DFT results

Crystal; System; Theory; Remark; Result
O_i in a-InGaZnO4 (quench rate 270 K/ps); at a site where it rests at charge 0 as a peroxide ion, with O bonded to Zn at 2.00 Å, In at 2.07 Å, Ga at 2.30 Å, and O bonded to Ga at 1.95 Å, In at 2.31 Å, In at 2.56 Å; DD-PBE0; "a learned potential made the glass; not checked against measurements, and a related check on crystals missed; a single hole may be bound too weakly; one site in one model; includes a lasting rearrangement of the glass"; effective correlation energy U -0.55 eV
an O vacancy near the interface of SiO2 on the polar faces of 4H-SiC; 0.7 Å into the amorphous SiO2 from interface 2, the C face, (000-1), of 4H-SiC against SiO2, at a site bonded to 1 C + 1 Si; HISS; "one site in one model; the defect moves or rebonds away from this site; the same calculation in HSE06 missed its lab check"; effective correlation energy U (charge -1) -0.84 eV